Task: estimate the WC result for the (110) face of Sc₅PdGa₄ [P4/mmm] (slab thickness = 9.4 Å).
Answer: work function 3.49 eV

Q: What does revPBE0 give for As substituting for S in Ba3SSe2 [C2/c] (1 in 6) (remark: doubtful: differences from other cells or methods may come from unequal k-meshes, smearings or other settings)?
A: The largest spin moment on one atom is 0.340 μB.

Q: What does DFT-LDA give for W substituting for Ti in NiAs-type TiSe [P63/mmc] (1 in 18)?
A: The density of states within about 0.4 eV of the Fermi level is 0.721 states/eV per atom.

Q: What does DFT-LDA give for the neutral point defect Al_Zn in Zn₃Al₂Te₆ [R3] (33-atom supercell, referenced to the pure elements) (remark: doubtful: it includes the strain energy of another functional's geometry)?
A: The defect formation energy is 0.89 eV.

Task: estimate the GGA-PBEsol result for the point defect As_Nb in L12 NbRu₃ [Pm3̄m] (on 1 of 8 sublattice sites).
Answer: density of states within about 0.4 eV of the Fermi level 1.078 states/eV per atom

Q: What does r²SCAN+SOC give for the point defect Sn_Ge (site 2 of 4) in Ta₅V₅Ge₆ [Amm2] (on 1 of 12 sublattice sites)?
A: The density of states within about 0.4 eV of the Fermi level is 0.603 states/eV per atom.

Task: estimate the SCAN+rVV10 result for the point defect Cl_O in Bi₃Se₃O [P6₃/m] (on 1 of 4 sublattice sites) (remark: doubtful).
Answer: density of states within about 0.4 eV of the Fermi level 0.276 states/eV per atom

Task: estimate the GGA-PBEsol result for the (010) face of Au₂Cu [Pnma] (slab thickness = 8.0 Å).
Answer: density of states within about 0.2 eV of the Fermi level 0.361 states/eV per atom

Q: What does DFT-LDA give for a neutral As vacancy (site 3 of 5) in GaAl7As8 [Amm2] (64-atom cell)?
A: The net spin moment of the cell is 0.990 μB and the largest spin moment on one atom is 0.048 μB.

Q: What does PET-OMat-S (machine-learned potential) give for the neutral point defect Hᵢ in ZnSnO₃ [R32] (40-atom supercell, referenced to the pure elements)?
A: The defect formation energy is 0.41 eV.

Task: estimate the HSE result for the neutral point defect Sc_Y (site 1 of 3) in Y₅Sc₃Sb₈ [R3̄m] (32 atoms/cell).
Answer: calculated gap between filled and empty levels 0.000 eV

Task: estimate the r²SCAN result for the point defect P_Ge (site 8 of 11) in ordered Ge₀.₆₈₇₅Si₀.₃₁₂₅ [Cm] (on 1 of 33 sublattice sites).
Answer: calculated gap between filled and empty levels 0.000 eV

Task: estimate the r²SCAN result for EuCdSn [P6₃mc].
Answer: spin polarisation near the Fermi level 94.39 % and largest spin moment on one atom 6.550 μB

Q: What does GGA-PBEsol give for the neutral point defect Pt_Al in ScPt₆Al [P4/mmm] (32-atom supercell, referenced to the pure elements)?
A: The defect formation energy is 3.48 eV.

Task: estimate the HSE result for the point defect Sb_Se (site 2 of 2) in ordered PbSe₀.₅Te₀.₅ [P2/m] (on 1 of 6 sublattice sites).
Answer: substitution energy 1.88 eV

Task: estimate the r²SCAN+D3(BJ)-ATM+SOC result for the point defect Cd_Zn in orthorhombic perovskite ZnGeO₃ (on 1 of 8 sublattice sites) (remark: doubtful: the cell isn't fully relaxed).
Answer: calculated widest gap near the Fermi level 2.629 eV and calculated gap between filled and empty levels 2.629 eV